Computed values

- cubic La2 Li1 Ru1 (Fm-3m, #225): r²SCAN+rVV10 density 6.76 g/cm³, energy above competing phases 132 meV/atom, cohesive energy 4.28 eV/atom, states at Fermi level 0.61 per eV per atom